Q: What does r²SCAN give for Sb substituting for Si in hexagonal WSi2 in P6222 (16.7% Sb)?
A: The computed energy gap between occupied and unoccupied states is 0.000 eV.

Task: estimate the HSEsol result for the Pb_I× defect (4-fold site) in tetragonal Li₄PbSe₂I₂ in P4/mmm, no. 123 (36-atom cell).
Answer: computed energy gap between occupied and unoccupied states 0.000 eV and largest on-site spin moment 0.220 μ_B

Q: What does GGA-PBEsol give for the Ga_Sb× defect (site 2 of 2) in monoclinic Ga₅P₂AsSb₂ in Cm, no. 8 (30-atom cell)?
A: The computed energy gap between occupied and unoccupied states is 0.000 eV.

Q: What does r²SCAN give for the Ge_As defect (site 1 of 4) in rhombohedral ordered InP₀.₂As₀.₈ in R3m, no. 160 (6.25% Ge) (remark: doubtful: the moment doesn't fit the electron count, so bands are partly filled on this k-mesh)?
A: The computed energy gap between occupied and unoccupied states is 0.000 eV.

Task: estimate the WC result for the P_Te defect in trigonal Te in P3₁21, no. 152 (11.1% P).
Answer: computed energy gap between occupied and unoccupied states 0.000 eV

Task: estimate the revPBE result for the Vac_As× defect in tetragonal ordered AlAs₀.₄Sb₀.₆ in I4̄m2, no. 119 (30-atom cell).
Answer: computed energy gap between occupied and unoccupied states 0.000 eV

Task: estimate the HSE03 result for the Bi_Sb× defect (site 3 of 3) in rhombohedral BiSb₇ in R3m, no. 160 (32-atom cell).
Answer: computed energy gap between occupied and unoccupied states 0.000 eV

Task: estimate the B3LYP result for the Ta_Sn defect in trigonal SnSSe in P3̄m1, no. 164 (25% Ta) (remark: doubtful: the step to a band edge, which was taken from another method's bands, may not hold here).
Answer: computed energy gap between occupied and unoccupied states 0.000 eV

Q: What does GGA-PBE give for the Ir_Ru defect in monoclinic RuNiSi₂ in P2₁, no. 4 (25% Ir)?
A: The computed energy gap between occupied and unoccupied states is 0.000 eV.

Task: estimate the GGA-PBE result for P substituting for Si (site 2 of 5) in SnSi5 in P3m1 (1 in 20).
Answer: computed energy gap between occupied and unoccupied states 0.000 eV

Task: estimate the GGA-PBEsol result for the C_Si defect in Si (6.25% C).
Answer: computed energy gap between occupied and unoccupied states 0.000 eV

Q: What does GGA-PBEsol give for the In_Si defect in tetragonal ordered Ge₀.₉Si₀.₁ in I4̄m2, no. 119 (1 in 5)?
A: The computed energy gap between occupied and unoccupied states is 0.000 eV.

Q: What does GGA-PBE give for the Bi_Se defect (next to 3 Cd and 1 Zn) in trigonal CdZnSSe in P3m1, no. 156 (1 in 8) (remark: doubtful: the moment doesn't fit the electron count, so bands are partly filled on this k-mesh)?
A: The computed energy gap between occupied and unoccupied states is 0.000 eV.

Q: What does PBE0@PBE give for the Pb_Au defect in tetragonal Na₅AuO₂S in P4/mmm, no. 123 (1 in 4)?
A: The computed energy gap between occupied and unoccupied states is 1.744 eV, the net spin magnetisation per cell is 1 μ_B and the largest on-site spin moment is 0.112 μ_B.

Task: estimate the WC result for the Al_Ge defect in hexagonal ordered Ge₁.₅Si₁.₅N₄ in P6̄, no. 174 (16.7% Al).
Answer: computed energy gap between occupied and unoccupied states 0.000 eV

Task: estimate the r²SCAN result for the Tiᵢ× defect in orthorhombic Ba₂SnTiO₆ in Amm2, no. 38 (30-atom cell).
Answer: computed energy gap between occupied and unoccupied states 0.682 eV